First-principles data

| formula | system | functional | remark | result |
|---|---|---|---|---|
| interstitial F in amorphous In-Ga-Zn oxide (In:Ga:Zn = 3:2:1) | at a site where it rests at charge -1 as a fluoride ion, with F bonded to In at 2.17 Å, In at 2.17 Å, Fermi level at the conduction band minimum, against ½F2 | HSE06 | a learned potential made the glass; not checked against measurements; one site in one model | formation energy (charge -1) -3.43 eV |
| polar orthorhombic (Pca21) ZrO2 with Cd on 9.38% of the cation sites and compensating vacancies on 4.69% of the O sites | stress-free, one quasi-random Zr29Cd3O61 cell | r²SCAN+rVV10 | the polar phase is strongly distorted | mean Bader charge of Cd 1.34 e; mean Bader charge of Zr 2.68 e; mean Bader charge of O -1.34 e |